crystal & case & method & remark & initial-state O 1s binding-energy shift (relative to its element's mean in the defect-free film) [eV] & initial-state O 1s binding-energy shift (relative to the same atom without the defect) [eV] \\
\hline
glassy Ga$_2$O$_3$ & O atom (bonded to 3 Ga; 2.50 Å from the defect) (the lower in shift of 2 such) at interstitial H (charge -1; as H on metal; nearest metals Ga at 1.5 Å, Ga at 1.9 Å, Ga at 2.9 Å, Ga at 3.2 Å and Ga at 3.3 Å) & r2SCAN meta-GGA & not checked against measurements; a learned potential made the glass; usually not the lowest form at this charge; without the cell's charged background, about 0.2 eV higher per unit of positive charge; with the core hole its sign may differ & 0.21 & -0.16 \\
a-InGaZnO$_4$ (low density, 4.75 g/cc) & O atom (bonded to 2 In, 1 Ga and 1 Zn; 3.10 Å from the defect) at an O vacancy (charge 0; the missing O was bonded to 2 In and 1 Zn; nearest metals Zn at 1.6 Å, In at 1.9 Å, In at 2.5 Å, Ga at 3.0 Å and Ga at 3.5 Å) & r2SCAN meta-GGA & not checked against measurements; a learned potential made the glass; with the core hole its sign may differ & 0.44 & 0.17 \\
amorphous 1:4:1 indium-gallium-zinc oxide & O atom (of a hydroxyl; neighbours Ga at 1.94 Å (which has 5 O), In at 2.09 Å (5 O); H at 0.987 Å; 0.99 Å from the defect) at interstitial H (charge +1; as a hydroxyl; nearest metals Ga at 2.4 Å, Ga at 2.6 Å, In at 2.6 Å, Ga at 2.8 Å and Ga at 2.9 Å) & r2SCAN meta-GGA & not checked against measurements; a learned potential made the glass; includes a lasting rearrangement of the glass; without the cell's charged background, about 0.2 eV higher per unit of positive charge; with the core hole its sign may differ & 0.29 & 0.37 \\
amorphous 2:3:1 indium-gallium-zinc oxide & O atom (of a hydroxyl; neighbours In at 2.18 Å (which has 6 O), In at 2.35 Å (6 O), In at 2.36 Å (6 O); H at 0.974 Å; 0.97 Å from the defect) at interstitial H (charge +1; as a hydroxyl; nearest metals In at 2.7 Å, In at 2.8 Å, In at 2.9 Å, In at 2.9 Å and In at 3.0 Å) & r2SCAN meta-GGA & not checked against measurements; a learned potential made the glass; without the cell's charged background, about 0.2 eV higher per unit of positive charge; with the core hole its sign may differ & 0.96 & 1.70 \\
amorphous indium-gallium oxide (1:5 In:Ga) & O atom (neighbours Ga at 1.86 Å (which has 5 O), Ga at 1.93 Å (4 O), In at 2.07 Å (6 O); 3.8 Å from the defect) at an O vacancy holding two H (charge 0; as two H on metals; the missing O was bonded to 3 Ga; nearest metals Ga at 2.0 Å, Ga at 2.0 Å, Ga at 2.5 Å, Ga at 3.2 Å and Ga at 3.6 Å) & r2SCAN meta-GGA & not checked against measurements; a learned potential made the glass; with the core hole its sign may differ & -0.39 & 0.32 \\
amorphous 10:1:1 indium-gallium-zinc oxide & O atom (neighbours Zn at 1.99 Å (which has 4 O), In at 2.17 Å (5 O), In at 2.28 Å (6 O), In at 2.38 Å (6 O); 2.6 Å from the defect) at an O vacancy (charge +2; the missing O was bonded to 3 In; nearest metals In at 2.4 Å, In at 2.6 Å, In at 2.9 Å, In at 2.9 Å and Zn at 3.2 Å) & r2SCAN meta-GGA & not checked against measurements; a learned potential made the glass; without the cell's charged background, about 0.2 eV higher per unit of positive charge; with the core hole its sign may differ & 0.72 & 1.05 \\
amorphous indium-zinc oxide (1:3 In:Zn) & O atom (neighbours Zn at 1.94 Å (which has 3 O), Zn at 1.95 Å (4 O), In at 2.10 Å (6 O), Zn at 2.16 Å (4 O); 2.48 Å from the defect) at interstitial H (charge -1; as H on metal; nearest metals Zn at 1.7 Å, Zn at 1.8 Å, Zn at 2.5 Å, Zn at 2.6 Å and Zn at 3.0 Å) & r2SCAN meta-GGA & not checked against measurements; a learned potential made the glass; usually not the lowest form at this charge; includes a lasting rearrangement of the glass; without the cell's charged background, about 0.2 eV higher per unit of positive charge; with the core hole its sign may differ & -0.45 & -0.63 \\
amorphous In-Ga oxide (In:Ga = 1:1) & O atom (bonded to 1 In and 2 Ga; 3.36 Å from the defect) at interstitial H (charge +1; as a hydroxyl; nearest metals In at 2.6 Å, In at 2.7 Å, Ga at 2.8 Å, In at 2.8 Å and Ga at 2.9 Å) & r2SCAN meta-GGA & not checked against measurements; a learned potential made the glass; without the cell's charged background, about 0.2 eV higher per unit of positive charge; with the core hole its sign may differ & 0.69 & 0.09 \\
amorphous In-Ga-Zn oxide (In:Ga:Zn = 4:1:1) & O atom (bonded to 3 In and 1 Ga; 2.82 Å from the defect) at an O vacancy holding one H (charge +1; as H on metal; the missing O was bonded to 2 In and 2 Ga; nearest metals Ga at 1.8 Å, Ga at 2.0 Å, In at 2.3 Å, In at 2.4 Å and Ga at 3.4 Å) & r2SCAN meta-GGA & not checked against measurements; a learned potential made the glass; without the cell's charged background, about 0.2 eV higher per unit of positive charge; with the core hole its sign may differ & 0.39 & 0.09 \\
amorphous 3:1:1 indium-gallium-zinc oxide & O atom (bonded to 3 In and 1 Zn; 2.79 Å from the defect) at an O vacancy (charge 0; the missing O was bonded to 3 In and 1 Ga; nearest metals Ga at 1.6 Å, In at 1.8 Å, In at 2.4 Å, In at 2.7 Å and In at 3.4 Å) & r2SCAN meta-GGA & not checked against measurements; a learned potential made the glass; with the core hole its sign may differ & 0.18 & -0.02 \\
amorphous 1:1:2 indium-gallium-zinc oxide & O atom (bonded to 1 In and 2 Zn; 3.13 Å from the defect) at interstitial H (charge -1; as H on metal; nearest metals Zn at 1.7 Å, Zn at 1.7 Å, Zn at 2.7 Å, In at 2.9 Å and Zn at 3.0 Å) & r2SCAN meta-GGA & not checked against measurements; a learned potential made the glass; usually not the lowest form at this charge; without the cell's charged background, about 0.2 eV higher per unit of positive charge; with the core hole its sign may differ & -0.77 & -0.13 \\
amorphous 2:1:1 indium-gallium-zinc oxide & O atom (bonded to 2 In and 2 Ga; 2.95 Å from the defect) at an O vacancy (charge 0; the missing O was bonded to 2 Ga and 1 Zn; nearest metals Ga at 1.4 Å, Ga at 1.5 Å, Zn at 2.1 Å, Ga at 2.8 Å and Ga at 3.7 Å) & r2SCAN meta-GGA & not checked against measurements; a learned potential made the glass; with the core hole its sign may differ & 0.59 & -0.31 \\
amorphous indium-gallium oxide (1:2 In:Ga) & O atom (bonded to 2 In and 2 Ga; 3.15 Å from the defect) at interstitial H (charge +1; as a hydroxyl; nearest metals Ga at 2.4 Å, Ga at 2.5 Å, In at 2.6 Å, In at 2.9 Å and In at 3.1 Å) & r2SCAN meta-GGA & not checked against measurements; a learned potential made the glass; without the cell's charged background, about 0.2 eV higher per unit of positive charge; with the core hole its sign may differ & 0.57 & 0.07 \\
amorphous 4:2:3 indium-gallium-zinc oxide & O atom (bonded to 3 In and 1 Ga; 2.77 Å from the defect) at interstitial H (charge -1; as H on metal; nearest metals Zn at 1.6 Å, In at 2.1 Å, In at 2.9 Å, In at 3.0 Å and In at 3.1 Å) & r2SCAN meta-GGA & not checked against measurements; a learned potential made the glass; usually not the lowest form at this charge; without the cell's charged background, about 0.2 eV higher per unit of positive charge; with the core hole its sign may differ & -0.05 & -0.17 \\
amorphous 1:2:1 indium-gallium-zinc oxide & O atom (bonded to 1 In, 1 Ga and 2 Zn; 2.80 Å from the defect) at an O vacancy holding one H (charge -1; as H on metal; the missing O was bonded to 1 In, 1 Ga and 1 Zn; nearest metals In at 2.0 Å, Zn at 2.1 Å, Ga at 2.6 Å, Ga at 3.2 Å and Zn at 3.5 Å) & r2SCAN meta-GGA & not checked against measurements; a learned potential made the glass; metals trap two of the electrons, and in HSE06 such forms are almost never as stable as charge +1; includes a lasting rearrangement of the glass; without the cell's charged background, about 0.2 eV higher per unit of positive charge; with the core hole its sign may differ & -0.21 & -0.01 \\
amorphous 2:1:2 indium-gallium-zinc oxide & O atom (bonded to 1 Ga and 3 Zn; 2.72 Å from the defect) at an O vacancy holding one H (charge +1; as H on metal; the missing O was bonded to 1 In, 1 Ga and 2 Zn; nearest metals Zn at 2.0 Å, Zn at 2.0 Å, Ga at 2.2 Å, In at 2.9 Å and Zn at 3.1 Å) & r2SCAN meta-GGA & not checked against measurements; a learned potential made the glass; includes a lasting rearrangement of the glass; without the cell's charged background, about 0.2 eV higher per unit of positive charge; with the core hole its sign may differ & -0.20 & 0.24 \\
amorphous 2:2:1 indium-gallium-zinc oxide & O atom (bonded to 1 In and 2 Ga; 3.40 Å from the defect) at interstitial H (charge -1; as a hydroxyl; nearest metals Zn at 2.3 Å, Ga at 2.4 Å, Ga at 2.4 Å, In at 2.8 Å and In at 2.9 Å) & r2SCAN meta-GGA & not checked against measurements; a learned potential made the glass; it may ionize in a larger cell; metals trap two of the electrons, and in HSE06 such forms are almost never as stable as charge +1; without the cell's charged background, about 0.2 eV higher per unit of positive charge; with the core hole its sign may differ & 0.13 & -0.15 \\
amorphous indium-gallium oxide (3:1 In:Ga) & O atom (bonded to 4 In; 2.14 Å from the defect) at interstitial H (charge -1; as H on metal; nearest metals Ga at 1.5 Å, In at 2.3 Å, In at 2.5 Å, In at 3.3 Å and Ga at 3.4 Å) & r2SCAN meta-GGA & not checked against measurements; a learned potential made the glass; usually not the lowest form at this charge; includes a lasting rearrangement of the glass; without the cell's charged background, about 0.2 eV higher per unit of positive charge; with the core hole its sign may differ & -0.01 & 0.01 \\
amorphous 5:1:3 indium-gallium-zinc oxide & O atom (bonded to 2 In, 1 Ga and 1 Zn; 3.12 Å from the defect) at an O vacancy (charge 0; the missing O was bonded to 2 In and 2 Zn; nearest metals Zn at 1.7 Å, Zn at 1.8 Å, In at 2.4 Å, In at 2.7 Å and Zn at 2.7 Å) & r2SCAN meta-GGA & not checked against measurements; a learned potential made the glass; with the core hole its sign may differ & 0.08 & 0.06 \\
amorphous In-Ga-Zn oxide (In:Ga:Zn = 2:1:3) & O atom (bonded to 2 In and 1 Zn; 2.67 Å from the defect) at interstitial H (charge -1; as a hydroxyl; nearest metals In at 2.5 Å, Zn at 2.7 Å, In at 2.8 Å, In at 2.8 Å and In at 3.1 Å) & r2SCAN meta-GGA & not checked against measurements; a learned potential made the glass; it may ionize in a larger cell; metals trap two of the electrons, and in HSE06 such forms are almost never as stable as charge +1; includes a lasting rearrangement of the glass; without the cell's charged background, about 0.2 eV higher per unit of positive charge; with the core hole its sign may differ & -0.46 & -0.30 \\
amorphous Ga-Zn oxide (Ga:Zn = 5:1) & O atom (bonded to 3 Ga and 1 Zn; 3.35 Å from the defect) at interstitial H (charge -1; as a hydroxyl; nearest metals Ga at 2.3 Å, Ga at 2.4 Å, Ga at 2.4 Å, Ga at 2.9 Å and Ga at 3.0 Å) & r2SCAN meta-GGA & not checked against measurements; a learned potential made the glass; metals trap two of the electrons, and in HSE06 such forms are almost never as stable as charge +1; without the cell's charged background, about 0.2 eV higher per unit of positive charge; with the core hole its sign may differ & 0.09 & -0.19 \\
amorphous In-Zn oxide (In:Zn = 1:1) & O atom (bonded to 2 In and 2 Zn; 1.68 Å from the defect) at interstitial H (charge +1; as a hydroxyl; nearest metals In at 2.6 Å, Zn at 2.6 Å, In at 2.7 Å, In at 2.9 Å and In at 3.0 Å) & r2SCAN meta-GGA & not checked against measurements; a learned potential made the glass; includes a lasting rearrangement of the glass; without the cell's charged background, about 0.2 eV higher per unit of positive charge; with the core hole its sign may differ & 0.00 & 0.28 \\
glassy In$_2$O$_3$ & O atom (bonded to 3 In; 3.24 Å from the defect) at an O vacancy (charge 0; the missing O was bonded to 4 In; nearest metals In at 1.8 Å, In at 2.2 Å, In at 2.9 Å, In at 3.0 Å and In at 3.1 Å) & r2SCAN meta-GGA & not checked against measurements; a learned potential made the glass; it may ionize in a larger cell; includes a lasting rearrangement of the glass; with the core hole its sign may differ & -0.09 & -0.23 \\
amorphous In-Ga-Zn oxide (In:Ga:Zn = 1:3:6) & O atom (bonded to 1 Ga and 2 Zn; 2.81 Å from the defect) at interstitial H (charge -1; as H on metal; nearest metals Ga at 1.7 Å, Zn at 1.8 Å, Ga at 2.2 Å, Ga at 2.6 Å and In at 3.5 Å) & r2SCAN meta-GGA & not checked against measurements; a learned potential made the glass; usually not the lowest form at this charge; without the cell's charged background, about 0.2 eV higher per unit of positive charge; with the core hole its sign may differ & -0.35 & -0.27 \\